Computed values

With rev-vdW-DF2 with spin-orbit coupling, we obtain for 1L-HfSe2 on polar 1L-Al2Se3 (α-In2Se3 type) (1×1 on 1×1 supercell, polar layer strained to match, on reversing its polarization from pointing away from HfSe2 to pointing toward it) (remark: not checked against measurements; rough, as the gap is nearly or fully closed) a shift in VB offset, HfSe2 VB top minus polar-layer VB top of -1.393 eV, a CBO change (HfSe2 minus polar layer) of -1.334 eV and a Δ[⟨φ⟩(HfSe2 atoms) − ⟨φ⟩(polar-layer atoms)] of 1.393 V.